DFT results

Formula & Space group & Case & Theory & Result \\
\hline
LiH₂AsO₄ & Fdd2 & compare: mixture & LDA against the same mixture & energy in LDA above the mixture of its competing phases 55 meV per atom \\
KTi₃O₅N & Cmcm & - & r²SCAN+rVV10 & formation energy -2.93 eV per atom \\
YScPt & Pnma & element: Sc & PBE & field gradient Vzz at Sc 1.32 10²¹ V/m²; asymmetry η of the gradient at Sc 0.63; quadrupole coupling of ⁴⁵Sc 7.02 MHz; frequency of ⁴⁵Sc's highest NQR line 1.44 MHz \\
Pd₄InPbBi₂ & Cm & - & r2SCAN & volume 20.6 Å³ per atom \\
CuGaTe₂ & Pna2₁ & - & the Wannier-Mott model (on r²SCAN's masses and permittivity) & radius of the exciton by the Wannier-Mott model 89.3 Å; binding energy of the exciton by the Wannier-Mott model 0.008 eV \\
HfAuAl & P63mc & - & r2SCAN & net magnetic moment 0.00 μB per atom \\
YOsB₂ & Pnma & - & r2SCAN & formation energy -0.62 eV per atom \\
CsNbB₂O₆ & Pmn2₁ & - & r2SCAN & density 3.86 g/cm³; energy above competing phases -15 meV/atom; cohesive energy 6.34 eV/atom \\
PtAu₃Si & Cm & - & r²SCAN, intrinsic part, bands filled at 300 K & spin Hall conductivity in r2SCAN 371 ħ/e S/cm; spin Hall conductivity in r2SCAN with the spin along its own flow 127 ħ/e S/cm \\
Zn2Si2P2O11 & P1 & - & a learned potential, on a structure that the potential relaxed and DFT didn't & volume by a learned potential, on a structure that it relaxed and DFT didn't 14.14 Å³ per atom; formation energy by a learned potential, on a structure that it relaxed and DFT didn't -2.617 eV per atom; energy above rivals by a learned potential, on a structure that it relaxed and DFT didn't 33 meV per atom \\
ErOCl & R-3m & - & r²SCAN+rVV10 & exfoliation energy 13.7 meV/Å² \\
Mg₃ZrHg₅ & I4mm & - & PBEsol & mean linear thermal expansion at 300 K in the full quasi-harmonic approximation by PBEsol 26.9 10⁻⁶/K; share of the other modes' expansion at 300 K that stiffening modes cancel, by PBEsol 0.0 % \\
TiCH & F-43m & - & r2SCAN & volume 8.9 Å³ per atom \\
Ca₂CoGa₄Ge₂ & I4/mmm & - & r2SCAN & width of the hyperbolic range of photon energy 0.00 eV; chroma C* 5; lightness L* 76; redness a* 2; yellowness b* 5; least plasma energy over polarisations 1.45 eV \\
ZnInCl₃ & R3m & - & r2SCAN & formation energy -1.16 eV per atom \\
KNaTi2O5 & Cm & - & r²SCAN+rVV10 & net magnetic moment 0.00 μB per atom \\
LuTiNbO6 & P3 & - & HSE06 & volume 12.1 Å³ per atom \\
CaY2H4O2 & Imm2 & - & r²SCANh & calculated least direct gap 3.64 eV; density 3.74 g/cm³ \\
VSbO₄ & Cc & - & r2SCAN & calculated band gap 1.66 eV \\
Cu3TaTeSe3 & R3m & - & r2SCAN & density-of-states mass of the electrons 2.627 mₑ; electron mass in the lightest direction 1.053 mₑ; electron mass in the heaviest direction 1.091 mₑ; electrons' distance to the next band at their edge 0.60 eV; density-of-states mass of the holes 1.06 mₑ; hole mass in the lightest direction 0.609 mₑ \\
AcAgO₂ & P6₃/mmc & - & r2SCAN & volume 21.2 Å³ per atom \\
CuZn & P2₁3 & wavelength: 633, thickness: 10 & PBEsol & mean absorption of a small sphere in water from 400 to 700 nm 15.0 μm² per μm³; mean absorption of a small sphere in water from 700 to 1350 nm 3.0 μm² per μm³; mean ε2 of the transitions between bands from 800 to 2500 nm 24.4 \\
Li₃BrCl₂ & P-3m1 & - & r2SCAN & calculated band gap 6.00 eV \\
TaNb₂O₃ & P4₂/mmc & - & r2SCAN & spin polarisation of the current, negative for the minority spin 0.0 %; lowest plasma frequency of any direction 4.83 eV; highest plasma frequency of any direction 5.06 eV; resistivity times mean free path 12.4 10⁻¹⁶ Ω m²; resistivity times mean free path, along the best axis 12.1 10⁻¹⁶ Ω m²; resistivity times mean free path, along the worst axis 13.0 10⁻¹⁶ Ω m² \\
Cr2SeS2 & C2/c & - & r2SCAN & net magnetic moment 1.20 μB per atom \\
LiCoS₂ & P-3m1 & temperature: 300, bands: hse06, carriers: holes, doping: 19 & perturbation theory (r²SCAN) & electronic permittivity, as AMSET was given it 11.6 \\
Sr₂SF₂ & P-3m1 & - & r2SCAN & net magnetic moment 0.00 μB per atom \\
half-Heusler TiPdSb & - & compare: mixture & PBEsol & volume in PBEsol 19.45 Å³ per atom; formation energy in PBEsol -0.509 eV per atom; largest moment on an atom in PBEsol 0.37 μB \\
Rb₂ZnI₄ & P2₁/m & - & r²SCAN+rVV10 & calculated least direct gap 3.59 eV \\
Cs₂NiH₆ & Fm-3m & - & HSE06 & calculated band gap 4.46 eV \\
Li₂LaO₂(OH) & P2₁/m & - & HSE06 & net magnetic moment 0.00 μB per atom \\
Cs₂AgScCl₆ & Fm-3m & - & r²SCAN+rVV10 & volume 27.9 Å³ per atom \\